LaCu2Si2 in I4/mmm, #139 by r2SCAN with spin–orbit coupling (remark: not checked against measurements) => ρλ along the a axis at constant λ 16.3 ×10⁻¹⁶ Ω m², ρλ along the c axis at constant λ 13.4 ×10⁻¹⁶ Ω m², direction-averaged ρ₀λ product (constant mean free path approximation) 15.2 ×10⁻¹⁶ Ω m²